Calculated properties

According to r2SCAN+U, Mn2TiO4 in P4322 has a Mn 3d PDOS per atom integrated over occupied states of 5.2, a centroid of the occupied Mn 3d PDOS (E$_{VBM}$ = 0) of -2.85 eV, a Ti 3d PDOS per atom integrated over occupied states of 1.9, a centroid of the occupied Ti 3d PDOS (E$_{VBM}$ = 0) of -4.87 eV, an O 2p PDOS per atom integrated over occupied states of 5.1 and a centroid of the occupied O 2p PDOS (E$_{VBM}$ = 0) of -4.21 eV.
At the r2SCAN+rVV10 level, Na4La3CeSe8 in R-3m shows a conduction-band effective mass of 4.80 mₑ.